Computed values

Formula; Case; Theory; Distance between the gold solute and its closest molybdenum neighbor [Å]; Q_Bader(Au solute) [e]; Au solute Voronoi volume [Å3]
Au at the Σ9 (221)[1-10] symmetric tilt grain boundary in bcc Mo; most stable site, one solute atom per 0.89 nm²; DFT-r2SCAN; 2.60; -1.26; 16.9